BaZn2GeSi (space group I4mm), Sr substituting for Ba, 1 in 5 | r2SCAN+D3(BJ) | energy of substitution: 0.1 eV
Cu2C3S3 (space group #2), substitutional aluminum impurity at the carbon site (site 1 of 3), on 1 of 12 sublattice sites | LDA (remark: doubtful: it includes the strain energy of another functional's geometry) | energy of substitution: 0.2 eV
B11 AuTi (space group #129), substitutional zirconium impurity at the gold site, on 1 of 16 sublattice sites | LDA (remark: doubtful: it includes the strain energy of another functional's geometry) | energy of substitution: 1.3 eV
Hf3Si2 (space group P4/mbm), Ga substituting for Si, 1 in 12 | PBEsol | energy of substitution: 0.8 eV
rutile GeO2 (space group #136), substitutional tin impurity at the germanium site, on 1 of 16 sublattice sites | PET-OMAD-S (machine-learned potential) | energy of substitution: 0.6 eV
pyrochlore Sn2La2O7, substitutional copper impurity at the tin site, on 1 of 8 sublattice sites | r2SCAN+rVV10 (remark: doubtful: it includes the strain energy of another functional's geometry) | energy of substitution: 6.2 eV
RhBO3 (space group #167), substitutional lead impurity at the rhodium site, on 1 of 8 sublattice sites | r²SCAN (remark: doubtful) | energy of substitution: 1.2 eV
orthorhombic SnCd2O4, substitutional chlorine impurity at the oxygen site (5-fold site), on 1 of 16 sublattice sites | optPBE-vdW | energy of substitution: 2.1 eV
Ca2RhAl3 (space group R-3m), Ta substituting for Ca, 1 in 8 | BEEF-vdW (remark: doubtful: it includes the strain energy of another functional's geometry) | energy of substitution: 1.3 eV
Zn3MgO4 (space group #65), substitutional tin impurity at the zinc site (site 2 of 2), on 1 of 12 sublattice sites | HSE06 (remark: doubtful: it includes the strain energy of another functional's geometry) | energy of substitution: 3.3 eV
rock-salt ZnO (space group Fm-3m), Fe substituting for Zn, 1 in 16 | vdW-DF2 (remark: doubtful: it includes the strain energy of another functional's geometry) | energy of substitution: 0.9 eV
stannite-type ZnCu2SiS4, substitutional antimony impurity at the sulfur site, on 1 of 16 sublattice sites | PBEsol | energy of substitution: 2.4 eV